{"formula": "C₅H₃CdN₅O₂", "sg": "P2₁/c, No. 14", "xc": "r²SCAN+rVV10", "hull distance [meV atom⁻¹]": 284, "E_coh [eV per atom]": 4.94, "density ρ [g/cm^3]": 2.50}
{"formula": "Ba₂Pt₄AgIn₃", "sg": "P4̄m2, No. 115", "xc": "r2SCAN", "electron occupation of the 5p subshell per barium atom": 6.0, "occupied Ba 5p band centre relative to E_F [eV]": -13.53, "electron occupation of the 5d subshell per platinum atom": 9.2, "occupied Pt 5d band centre relative to E_F [eV]": -2.81, "electron occupation of the 4d subshell per silver atom": 9.8, "occupied Ag 4d band centre relative to E_F [eV]": -4.51}
{"formula": "Cs₄PtS", "sg": "P4/mmm, No. 123", "xc": "r2SCAN", "bandgap (r2SCAN, SOC not included) [eV]": 1.48}
{"formula": "Ag₂PbInCl₈", "sg": "P2/m, No. 10", "xc": "r²SCAN+rVV10", "magnitude of the spin contribution to the silver magnetic moment in the presence of SOC [μ_B]": 0.20, "spin contribution to the total magnetic moment with SOC [μB per formula unit]": 1.00}